First-principles data

clean Cu(111) single-crystal surface, ordered monolayer of the thiol C6H5F9S (R-SH → RS* + ½ H2, R = 1H,1H,2H,2H-perfluorohexyl), surface density 3.64 molecules per nm², 2 in each cell
functional: rev-vdW-DF2
remark: this kind of calculation missed its lab check; without the metal adatoms that real thiolates bind
monolayer thickness (from the uncoated surface's top atom to the molecules', not counting H): 9.2 Å